First-principles data

HSE06 run on TiV2Rh9 [P-3m1, No. 164] finished: N(E) within ~0.4 eV of EF = 0.424 states/eV per atom, highest Γ-point phonon frequency of the simulation cell = 285.8 cm-1, mixing enthalpy with respect to Pm-3m TiRh3 and Pm-3m VRh3 = -8.636 meV atom⁻¹
PBEsol run on BaAgGa6 [P4/mmm, No. 123] finished: 300 K lattice-scattering resistivity in the basal plane = 18.83 micro-ohm cm, phonon-limited resistivity along the c axis at 300 K = 45.59 micro-ohm cm, electron-phonon coupling strength λ = 0.489, average distance an electron travels between collisions at 300 K = 7.798 nm
MACE-MPA-0 (machine-learned potential) run on YScZn6 [P4/mmm, No. 123] finished: formation energy per atom = -0.29 eV atom⁻¹
PBEsol run on BaZn2GaSi [I4mm] finished: N(E) within ~0.2 eV of EF = 0.323 states/eV per atom
r2SCAN run on Al5As4Sb [I-4] finished: lowest optical phonon frequency at Γ (imaginary shown as negative) = 105.8 cm-1, average κL at 300 K = 49.92 W/mK, 300 K lattice thermal conductivity (LTC) transverse to the c axis = 50.16 W/mK, lattice thermal conductivity κL along c at 300 K = 49.45 W/mK, κl,avg (300 K, no isotope scattering) = 50.62 W/mK
LDA run on Cd5Cu [Pmmm] finished: N(E) within ~0.2 eV of EF = 0.293 states/eV per atom
r2SCAN run on MgIn2GeN4 [Pm, No. 6] finished: ρ_calc = 5.760 g/cm3, mean distance to the closest neighbouring atom = 1.974 Å, lattice parameter a = 5.477 Å, unit cell dimension b = 3.351 Å, lattice parameter c = 6.009 Å, interaxial angle β in the conventional cell = 90.18 degrees
PBEsol run on CdGa4P4Te [R3m] finished: average volume per atom = 22.3 Å³ per atom
LDA run on L10 iron platinum finished: lowest optical phonon frequency at Γ (imaginary shown as negative) = 171.6 cm-1
PBEsol run on CuNbO3 [C2/m, No. 12], (001) in-plane biaxial strain of +2% (remark: without LO-TO splitting) finished: highest phonon wavenumber at q = 0 (without LO–TO splitting) = 886 cm-1
PBEsol run on Hf2AgNi [Amm2, No. 38] (remark: without LO-TO splitting) finished: highest phonon wavenumber at q = 0 (without LO–TO splitting) = 199 cm-1
HSE06 run on NaScMnCl6 [P312] finished: computed band gap = 4.59 eV
rVV10 run on gold(III) bromide [P-1, No. 2], 4.5 GPa finished: lowest optical phonon frequency at Γ (imaginary shown as negative) = 54.48 cm-1
TASK run on BaCrNiAs2 [I-4m2, No. 119], (100)-plane biaxial strain: +3.6%, cell clamped out of plane (remark: doubtful) finished: N(E) within ~0.2 eV of EF = 0.523 states/eV per atom, spin polarization near EF = 99.41 %, highest spin magnetic moment among all atomic sites = 3.496 μB
PET-MAD-S 1.6 (machine-learned potential) run on PbZn3Se2STe [Cm, No. 8] finished: average volume per atom = 25.9 Å³ per atom
r2SCAN run on Sn2Si [Imma] finished: N(E) within ~0.2 eV of EF = 0.079 states/eV per atom
PET-OMat-S (machine-learned potential) run on Ba2GaAl [R3m] finished: formation energy per atom = -0.29 eV atom⁻¹
r2SCAN run on Ti3Pb [Cmcm, No. 63] (remark: without LO-TO splitting) finished: highest phonon wavenumber at q = 0 (without LO–TO splitting) = 272 cm-1
MACE-MPA-0 (machine-learned potential) run on La6As2SbBiP2 [C2/m, No. 12] finished: vt (polycrystal) = 2.502 km/s, Debye temperature from elastic wave velocities = 262.1 K
PBEsol run on FeIr3 [P4/mmm, No. 123], (001) in-plane biaxial strain of +2.25% finished: N(E) within ~0.4 eV of EF = 1.101 states/eV per atom, highest Γ-point phonon frequency of the simulation cell = 222.0 cm-1, highest spin magnetic moment among all atomic sites = 2.479 μB, strain energy per atom = 21.02 meV atom⁻¹, ⟨σ∥⟩ (tension positive) = 10.52 GPa
r2SCAN run on ScTlS2 [R-3m, No. 166] finished: lowest optical phonon frequency at Γ (imaginary shown as negative) = 52.74 cm-1, average κL at 300 K = 2.215 W/mK, 300 K lattice thermal conductivity (LTC) transverse to the c axis = 2.822 W/mK, lattice thermal conductivity κL along c at 300 K = 1.003 W/mK, κl,avg (300 K, no isotope scattering) = 2.223 W/mK
r2SCAN run on B20 PtAl, (111) in-plane biaxial strain of -1.6% (remark: without LO-TO splitting) finished: highest phonon wavenumber at q = 0 (without LO–TO splitting) = 357 cm-1
PBEsol run on c-boron nitride, uniaxial strain ε = -2.4% along [001] finished: strain energy per atom = 8.129 meV atom⁻¹, uniaxial normal stress (compression negative) = -17.30 GPa
AM05 run on Sc4Al2CN [P-3m1], on the lattice of Sc4Ga2CN finished: computed band gap = 0.00 eV
HSE06 run on SnGe3Se8 [C2, No. 5] (remark: doubtful: it includes the strain energy of another functional's geometry) finished: mixing enthalpy with respect to I-42d GeSe2 and I-42d SnSe2 = 0.146 meV atom⁻¹
r2SCAN run on NbIrPb [F-43m, No. 216] finished: lattice parameter a = 6.289 Å, ρ_calc = 13.15 g/cm3, mean distance to the closest neighbouring atom = 2.723 Å
mTASK run on CdTiTeO6 [P312, No. 149] finished: me* = 0.66 m₀
LAK run on CsLiCdTe2 [I-4m2, No. 119] finished: average volume per atom = 36.0 Å³ per atom
r2SCAN run on Mg2BiSbO6 [R-3] finished: me* = 0.79 m₀
PBEsol+DMFT run on CoSnCl2F4 [P-1] finished: largest screened d-shell local moment in the paramagnetic phase = 2.911 μB, instantaneous d-shell moment (maximum over sites) = 2.929 μB
PBEsol+D3(BJ) run on HInSe2 [R3m, No. 160] (remark: doubtful) finished: computed band gap = 0.64 eV
rev-vdW-DF2 run on trigonal selenium, 6 GPa (remark: without LO-TO splitting) finished: highest phonon wavenumber at q = 0 (without LO–TO splitting) = 198 cm-1; vs expt.: Se (trigonal, P3121) at ambient pressure: highest zone-centre phonon 237 cm⁻¹ (A1 mode, Raman scattering)